DFT results

DD-PBE0 on HSE06 geometries predicts that gallium incorporated on the magnesium sublattice next to gallium incorporated on the magnesium sublattice in magnesium oxide [Fm-3m, #225] (charge -1, spin 1/2, about C2h symmetry, nucleus: Mg with 6 O at 2.01 to 2.12 Å, 4.24 Å from the atom with the most spin, mean of 4 alike) (remark: this charge is never the stable one; the isotropic part lacks core polarization) has an A_iso(²⁵Mg) of -2.40 MHz and a ²⁵Mg axial hyperfine parameter b (A∥ = a + 2b) of -0.22 MHz.